1. trigonal TiTa₂V₃N₆ (space group P3m1, no. 156): DFT (PBEsol) energy of formation -1.35 eV/atom